Simulation summary

Q: What does HSE06 ΔSCF on r2SCAN+rVV10 geometries give for a Hf atom (in C8H21HfN2O; bonded to 2 N and O, and to 2 O of the surface) of the adsorbed product of the step O-Hf(NEt2)3* + H2O → O-Hf(NEt2)2(OH)* + HNEt2 (earlier: Hf(NEt2)4 binds at O-H and loses NEt2 as HNEt2) on hydroxylated monoclinic HfO2(-111) surface (2.3 terminal OH/nm², 2.3 bridging OH/nm²) (coverage 0.76 per nm²) (remark: its lab check passed, but had no case like this; its calibration, in a metal, may not carry over; the product may have lower forms; less sure for a transition metal in a compound)?
A: The core-level Hf 4f7/2 binding energy (from the vacuum level of the adsorbate-free surface, calibrated to one measured line) is 20.89 eV.